According to r²SCAN+rVV10, GaN:As (wurtzite, 2.08% of anion sites substituted) (no applied stress or strain, modeled with a Ga48N47As cell) has a cell volume divided by the number of cation sites of 22.97 Å^3, an axial ratio c/a of 1.629 and an average internal structural parameter u of 0.3766. At the r²SCAN+rVV10 level, polar o-HfO2 with 3.12% of the cations replaced by Mg and 1.56% of the O sites left vacant as compensation ((111) film, ε_xx = ε_yy = +1%, single SQS cell (Hf31MgO63)) shows a cell volume divided by the number of cation sites of 33.51 Å^3, a d_polar, anion average, referenced to fluorite sites of 0.265 Å and a σ_∥ (mean in-plane stress, tensile positive) of 4.0 GPa. At the r²SCAN+rVV10 level, zinc blende ZnO with Sr on 25% of the cation sites (stress-free, one quasi-random Zn36Sr12O48 cell) shows a cell volume divided by the number of cation sites of 26.66 Å^3. According to r²SCAN+rVV10, polar o-ZrO2 with 12.5% of the cations replaced by In and 3.12% of the O sites left vacant as compensation (stress-free, Zr28In4O62 SQS supercell, one configuration) has a cell volume divided by the number of cation sites of 34.15 Å^3 and a d_polar, anion average, referenced to fluorite sites of 0.241 Å. According to r²SCAN+rVV10, In-substituted AlN in the layered hexagonal phase, kept flat, with In at 8.33% cation-site occupancy (film constrained in plane to the (0001) net of the wurtzite phase, equibiaxial strain -2%, alloy modeled by one Al44In4N48 SQS) has a cell volume divided by the number of cation sites of 19.12 Å^3, an axial ratio c/a of 1.518 and a σ_∥ (mean in-plane stress, tensile positive) of -48.1 GPa. According to r²SCAN+rVV10, polar orthorhombic (Pca21) HfO2 with Sr on 3.12% of the cation sites and compensating vacancies on 1.56% of the O sites ((111) film at 0% biaxial strain, one quasi-random Hf31SrO63 cell, uniform polarization reversal with oxygen crossing the cation planes, through Pbcm) has a volume per cation site at the transition state of 32.78 Å^3 and a calculated band gap (at the transition state) of 3.94 eV. At the r²SCAN+rVV10 level, polar o-HfO2 with 3.12% of the cations replaced by Ba and 1.56% of the O sites left vacant as compensation ((111) film under +3% biaxial strain, one quasirandom Hf31BaO63 supercell, lowest of the unconstrained polarization-reversal paths found, 32 f.u. reversed) shows a volume per cation site at the transition state of 34.80 Å^3 and a calculated band gap (at the transition state) of 4.68 eV. According to r²SCAN+rVV10, non-polar orthorhombic HfO2 (space group Pbcn) doped with 6.25 cat.% B and charge-balanced by oxygen vacancies on 1.56% of oxygen sites (stress-free, Hf30B2O63 SQS supercell, one configuration) has a cell volume divided by the number of cation sites of 36.06 Å^3. According to r²SCAN+rVV10, Pca2_1 ZrO2:(Al,Ga) with 3.12% Al and 3.12% Ga on the cation sublattice and 1.56% charge-compensating V_O on the O sublattice (zero pressure, single Zr30AlGaO63 SQS realization, uniform (no nucleation or domain walls) switching via Pbcm with through-plane O displacement past the cations) has a volume per cation site at the transition state of 32.81 Å^3 and a calculated band gap (at the transition state) of 3.90 eV. According to r²SCAN+rVV10, polar o-Hf0.5Zr0.5O2 with 3.12% of the cations replaced by Ca and 1.56% of the O sites left vacant as compensation ((001) film, ε_xx = ε_yy = +1%, single SQS cell (Zr16Hf15CaO63)) has a cell volume divided by the number of cation sites of 34.15 Å^3, a d_polar, anion average, referenced to fluorite sites of 0.266 Å and a σ_∥ (mean in-plane stress, tensile positive) of 4.4 GPa. At the r²SCAN+rVV10 level, Hf0.5Zr0.5O2, polar orthorhombic Pca21 structure, O sublattice 3.12% vacant with no charge compensation (stress-free, Hf16Zr16O62 SQS supercell, one configuration) shows a cell volume divided by the number of cation sites of 33.35 Å^3 and a d_polar, anion average, referenced to fluorite sites of 0.306 Å. At the r²SCAN+rVV10 level, polar o-ZrO2 with 6.25% of the cations replaced by Cr and 1.56% of the O sites left vacant as compensation (σ = 0, Zr30Cr2O63 SQS (one configuration), homogeneous P reversal through P4_2/nmc) shows a volume per cation site at the transition state of 33.88 Å^3 and a calculated band gap (at the transition state) of 1.77 eV. According to r²SCAN+rVV10, wurtzite AlN with B on 25% of the cation sites (stress-free, one quasi-random Al36B12N48 cell) has a cell volume divided by the number of cation sites of 18.37 Å^3, an axial ratio c/a of 1.615 and an average internal structural parameter u of 0.3849. According to r²SCAN+rVV10, tetragonal (P42/nmc) HfO2 with Zr on 50% of the cation sites, with the dopants filling adjacent cation planes in turn, normal to the polar phase's c axis (stress-free, Hf16Zr16O64 cell) has a cell volume divided by the number of cation sites of 33.26 Å^3. At the r²SCAN+rVV10 level, polar orthorhombic (Pca21) Hf0.5Zr0.5O2 with Y on 6.25% of the cation sites and compensating vacancies on 1.56% of the O sites ((111) film at +2% biaxial strain, one quasi-random Hf15Zr15Y2O63 cell) shows a cell volume divided by the number of cation sites of 34.61 Å^3, a d_polar, anion average, referenced to fluorite sites of 0.249 Å and a σ_∥ (mean in-plane stress, tensile positive) of 6.3 GPa. According to r²SCAN+rVV10, antipolar orthorhombic (Pbca) HfO2 with Gd on 12.5% of the cation sites, Ce on 6.25% of the cation sites and compensating vacancies on 3.12% of the O sites (stress-free, one quasi-random Hf26Gd4Ce2O62 cell) has a cell volume divided by the number of cation sites of 34.24 Å^3. According to r²SCAN+rVV10, wurtzite-type AlN with scandium substituted on 27.1% of the cation sites ((0001) film under -1% biaxial strain, one quasirandom Al35Sc13N48 supercell, lowest of the unconstrained polarization-reversal paths found, 48 f.u. reversed) has a volume per cation site at the transition state of 22.63 Å^3, a c/a ratio at the saddle point of 1.601 and a calculated band gap (at the transition state) of 3.46 eV. At the r²SCAN+rVV10 level, Sr:Hf0.5Zr0.5O2 in the antipolar Pbca phase, 3.12 cation% Sr, with compensating V_O on 1.56% of O sites (stress-free, Zr16Hf15SrO63 SQS supercell, one configuration) shows a cell volume divided by the number of cation sites of 33.58 Å^3. According to r²SCAN+rVV10, Pca2₁ HfO2 with 6.25% Al on cation sites and 3.12% F on anion sites (stress-free, Hf30Al2O62F2 SQS supercell, one configuration) has a cell volume divided by the number of cation sites of 32.96 Å^3 and a d_polar, anion average, referenced to fluorite sites of 0.256 Å. At the r²SCAN+rVV10 level, Pca2₁ HfO2 with 3.12% Sc on cation sites and 1.56% F on anion sites (stress-free, Hf31ScO63F SQS supercell, one configuration) shows a cell volume divided by the number of cation sites of 33.11 Å^3 and a d_polar, anion average, referenced to fluorite sites of 0.286 Å. According to r²SCAN+rVV10, t-HfO2:Mg (P42/nmc) with 6.25% Mg on the cation sublattice and 3.12% charge-compensating V_O on the O sublattice (lattice-matched to the polar phase's (111) plane under 0% biaxial strain, own minimum-energy orientation, cation disorder from a single Hf30Mg2O62 SQS) (remark: the tetragonal cell is distorted, and is tetragonal only on average) has a cell volume divided by the number of cation sites of 32.72 Å^3 and a σ_∥ (mean in-plane stress, tensile positive) of -0.3 GPa. According to r²SCAN+rVV10, wurtzite-type AlN with indium substituted on 16.7% of the cation sites (biaxially strained (-3%) (0001) film, single Al40In8N48 SQS, coherent polarization reversal through the layered hexagonal phase) has a volume per cation site at the transition state of 22.34 Å^3, a c/a ratio at the saddle point of 1.771 and a calculated band gap (at the transition state) of 2.38 eV. At the r²SCAN+rVV10 level, Al-doped ferroelectric orthorhombic ZrO2 (Pca2_1, 12.5% of cation sites) with charge-compensating vacancies on 3.12% of the O sites and the dopants successively filling adjacent cation planes perpendicular to the a axis (no applied stress or strain, modeled with a Zr28Al4O62 cell) (remark: the polar phase is strongly distorted) shows a cell volume divided by the number of cation sites of 33.24 Å^3 and a d_polar, anion average, referenced to fluorite sites of 0.181 Å. At the r²SCAN+rVV10 level, t-HfO2:Gd (P42/nmc) with 6.25% Gd on the cation sublattice and 1.56% charge-compensating V_O on the O sublattice (lattice-matched to the polar phase's (001) plane under -3% biaxial strain, own minimum-energy orientation, cation disorder from a single Hf30Gd2O63 SQS) shows a cell volume divided by the number of cation sites of 32.43 Å^3 and a σ_∥ (mean in-plane stress, tensile positive) of -10.1 GPa.